Simulation summary

* 3C-silicon carbide (F$\bar{4}$3m), point defect Sr$_{\mathrm{Si}}$, charge +2, 2 unpaired electrons: r2SCAN meta-GGA Sr displacement from the ideal lattice site 0.03 angstrom